Formula  Symmetry  Theory  Mean atomic volume [Å³ per atom]
MgIrSi  Pnma  r2SCAN  15.4
intermetallic TiBe  Pm-3m  PBEsol  12.3